Compound; Space group; Functional; Result
In3Mg; No. 221; r²SCAN; "field gradient Vzz (Mg) 0.00 ×10²¹ V/m²; field gradient Vzz (In) 3.29 ×10²¹ V/m²; field gradient's asymmetry (In) 0.00; quadrupole coupling size (In) 61.3 MHz; highest NQR line (In) 10.2 MHz"
CoHf2Pd; No. 12; r²SCAN; "field gradient Vzz (Co) 6.91 ×10²¹ V/m²; field gradient's asymmetry (Co) 0.61; quadrupole coupling size (Co) 70.2 MHz; highest NQR line (Co) 14.4 MHz; field gradient Vzz (Pd) -7.82 ×10²¹ V/m²; field gradient's asymmetry (Pd) 0.25"
Au2GaYZn; No. 119; r²SCAN; "field gradient Vzz (Y) 7.73 ×10²¹ V/m²; field gradient's asymmetry (Y) 0.00; field gradient Vzz (Zn) -3.32 ×10²¹ V/m²; field gradient's asymmetry (Zn) 0.00; quadrupole coupling size (Zn) 9.79 MHz; highest NQR line (Zn) 2.94 MHz"
CrFe2AlB4; Pmmm; r²SCAN; "field gradient Vzz (Al) -1.19 ×10²¹ V/m²; field gradient's asymmetry (Al) 0.61; quadrupole coupling size (Al) 4.21 MHz; highest NQR line (Al) 1.19 MHz"
CuNa2O8Se2; No. 2; r2SCAN+U; "field gradient Vzz (Na) 0.83 ×10²¹ V/m²; field gradient's asymmetry (Na) 0.72; quadrupole coupling size (Na) 2.10 MHz; highest NQR line (Na) 1.14 MHz; field gradient Vzz (Cu) -11.0 ×10²¹ V/m²; field gradient's asymmetry (Cu) 0.09"
CdF4Sr; No. 88; r²SCAN; "field gradient Vzz (F) 3.27 ×10²¹ V/m²; field gradient's asymmetry (F) 0.82"
RbKGa2F8; I-4; r²SCAN; "field gradient Vzz (Rb) 0.027 ×10²¹ V/m²; field gradient's asymmetry (Rb) 0.00; quadrupole coupling size (Rb) 0.086 MHz; highest NQR line (Rb) 0.043 MHz; field gradient Vzz (K) -0.23 ×10²¹ V/m²; field gradient's asymmetry (K) 0.00"
SrGaAlTe4; P4/nbm; r2SCAN+rVV10; "field gradient Vzz (Te) -30.4 ×10²¹ V/m²; field gradient's asymmetry (Te) 0.60"
AlLaNi4; No. 187; r²SCAN; "field gradient Vzz (La) 7.56 ×10²¹ V/m²; field gradient's asymmetry (La) 0.00; quadrupole coupling size (La) 37.7 MHz; highest NQR line (La) 8.07 MHz; field gradient Vzz (Al) -3.11 ×10²¹ V/m²; field gradient's asymmetry (Al) 0.00"
N2TiZr; No. 166; r²SCAN; "field gradient Vzz (Zr) -1.07 ×10²¹ V/m²; field gradient's asymmetry (Zr) 0.00; quadrupole coupling size (Zr) 4.55 MHz; highest NQR line (Zr) 1.36 MHz; field gradient Vzz (Ti) 0.05 ×10²¹ V/m²; field gradient's asymmetry (Ti) 0.00"
AuAsAt; P-1; r2SCAN+rVV10; "field gradient Vzz (As) -9.34 ×10²¹ V/m²; field gradient's asymmetry (As) 0.56; quadrupole coupling size (As) 70.2 MHz; highest NQR line (As) 36.9 MHz; field gradient Vzz (At) -104 ×10²¹ V/m²; field gradient's asymmetry (At) 0.32"
TmOI; P4/nmm; r2SCAN+rVV10; "field gradient Vzz (O) 0.60 ×10²¹ V/m²; field gradient's asymmetry (O) 0.00; quadrupole coupling size (O) 0.373 MHz; highest NQR line (O) 0.112 MHz; field gradient Vzz (I) -5.14 ×10²¹ V/m²; field gradient's asymmetry (I) 0.00"
C18H24CdN10O6; No. 2; r2SCAN+rVV10; "field gradient Vzz (Cd) 10.5 ×10²¹ V/m²; field gradient's asymmetry (Cd) 0.48"
SrNi; Cmcm; r²SCAN; "field gradient Vzz (Sr) -4.49 ×10²¹ V/m²; field gradient's asymmetry (Sr) 0.42; quadrupole coupling size (Sr) 33.1 MHz; highest NQR line (Sr) 5.44 MHz; field gradient Vzz (Ni) 2.82 ×10²¹ V/m²; field gradient's asymmetry (Ni) 0.16"
Rb2Sb2SrTl; No. 26; r2SCAN+rVV10; "field gradient Vzz (Sr) -3.50 ×10²¹ V/m²; field gradient's asymmetry (Sr) 0.92; quadrupole coupling size (Sr) 25.8 MHz; highest NQR line (Sr) 3.99 MHz; field gradient Vzz (Tl) 12.5 ×10²¹ V/m²; field gradient's asymmetry (Tl) 0.47"
Hf4N8Sc3Ta; No. 166; r²SCAN; "field gradient Vzz (Sc) -0.16 ×10²¹ V/m²; field gradient's asymmetry (Sc) 0.62; quadrupole coupling size (Sc) 0.851 MHz; highest NQR line (Sc) 0.175 MHz; field gradient Vzz (Ta) 1.27 ×10²¹ V/m²; field gradient's asymmetry (Ta) 0.00"
Cs4H6Os; No. 229; r2SCAN+rVV10; "field gradient Vzz (Cs) -32.8 ×10²¹ V/m²; field gradient's asymmetry (Cs) 0.01; quadrupole coupling size (Cs) 2.72 MHz; highest NQR line (Cs) 0.583 MHz; field gradient Vzz (H) 0.98 ×10²¹ V/m²; field gradient's asymmetry (H) 0.04"
HoAsS; Pnma; r²SCAN; "field gradient Vzz (As) -30.3 ×10²¹ V/m²; field gradient's asymmetry (As) 0.16; quadrupole coupling size (As) 228 MHz; highest NQR line (As) 114 MHz; field gradient Vzz (S) -2.60 ×10²¹ V/m²; field gradient's asymmetry (S) 0.14"
AgGa3Pt4Y2; No. 115; r²SCAN; "field gradient Vzz (Y) 5.87 ×10²¹ V/m²; field gradient's asymmetry (Y) 0.08; field gradient Vzz (Ag) -4.95 ×10²¹ V/m²; field gradient's asymmetry (Ag) 0.00"
Bi2K3Se6Y; No. 12; r2SCAN+rVV10; "field gradient Vzz (Y) 1.42 ×10²¹ V/m²; field gradient's asymmetry (Y) 0.11; field gradient Vzz (Bi) -2.10 ×10²¹ V/m²; field gradient's asymmetry (Bi) 0.00; quadrupole coupling size (Bi) 21.4 MHz; highest NQR line (Bi) 3.57 MHz"
Ca3Ga2In; No. 123; r²SCAN; "field gradient Vzz (In) -1.56 ×10²¹ V/m²; field gradient's asymmetry (In) 0.00; quadrupole coupling size (In) 29.1 MHz; highest NQR line (In) 4.86 MHz; field gradient Vzz (Ga) 0.55 ×10²¹ V/m²; field gradient's asymmetry (Ga) 0.00"
LaNiPdSb2; No. 129; r²SCAN; "field gradient Vzz (La) -0.75 ×10²¹ V/m²; field gradient's asymmetry (La) 0.00; quadrupole coupling size (La) 3.73 MHz; highest NQR line (La) 0.799 MHz; field gradient Vzz (Ni) -0.25 ×10²¹ V/m²; field gradient's asymmetry (Ni) 0.00"
Ni5Rh6W; No. 12; r²SCAN; "field gradient Vzz (W) -1.46 ×10²¹ V/m²; field gradient's asymmetry (W) 0.13"
Ba2Ga4Si3Zn; No. 115; r²SCAN; "field gradient Vzz (Ba) 2.29 ×10²¹ V/m²; field gradient's asymmetry (Ba) 0.86; quadrupole coupling size (Ba) 13.1 MHz; highest NQR line (Ba) 7.31 MHz; field gradient Vzz (Zn) -3.77 ×10²¹ V/m²; field gradient's asymmetry (Zn) 0.00"
C24H24F6PS16; No. 2; r2SCAN+rVV10; "field gradient Vzz (P) -0.22 ×10²¹ V/m²; field gradient's asymmetry (P) 0.34"
VSb2O5; Pnma; r2SCAN+U; "field gradient Vzz (V) 6.96 ×10²¹ V/m²; field gradient's asymmetry (V) 0.13; quadrupole coupling size (V) 8.76 MHz; highest NQR line (V) 1.87 MHz; field gradient Vzz (Sb) -37.3 ×10²¹ V/m²; field gradient's asymmetry (Sb) 0.25"
GaLaMg2Sn; No. 107; r²SCAN; "field gradient Vzz (La) 5.27 ×10²¹ V/m²; field gradient's asymmetry (La) 0.00; quadrupole coupling size (La) 26.2 MHz; highest NQR line (La) 5.62 MHz; field gradient Vzz (Mg) 0.53 ×10²¹ V/m²; field gradient's asymmetry (Mg) 0.87"
Nb4Pt5Sn5; I-4; r²SCAN; "field gradient Vzz (Nb) 1.32 ×10²¹ V/m²; field gradient's asymmetry (Nb) 0.22; quadrupole coupling size (Nb) 10.2 MHz; highest NQR line (Nb) 1.70 MHz"
CaF6Ir; No. 225; r²SCAN; "field gradient Vzz (Ca) -1.73 ×10²¹ V/m²; field gradient's asymmetry (Ca) 0.00; quadrupole coupling size (Ca) 1.70 MHz; highest NQR line (Ca) 0.365 MHz; field gradient Vzz (F) 18.6 ×10²¹ V/m²; field gradient's asymmetry (F) 0.00"
CaInGaBi; Pmmm; r2SCAN+rVV10; "field gradient Vzz (Bi) 56.0 ×10²¹ V/m²; field gradient's asymmetry (Bi) 0.05; quadrupole coupling size (Bi) 571 MHz; highest NQR line (Bi) 95.2 MHz"
Ca3ScTe6Y2; No. 12; r2SCAN+rVV10; "field gradient Vzz (Y) -0.50 ×10²¹ V/m²; field gradient's asymmetry (Y) 0.01; field gradient Vzz (Sc) -0.41 ×10²¹ V/m²; field gradient's asymmetry (Sc) 0.19; quadrupole coupling size (Sc) 2.20 MHz; highest NQR line (Sc) 0.470 MHz"
Nb3Se6V; No. 182; r²SCAN; "field gradient Vzz (V) 1.63 ×10²¹ V/m²; field gradient's asymmetry (V) 0.00; quadrupole coupling size (V) 2.05 MHz; highest NQR line (V) 0.440 MHz; field gradient Vzz (Se) 4.61 ×10²¹ V/m²; field gradient's asymmetry (Se) 0.19"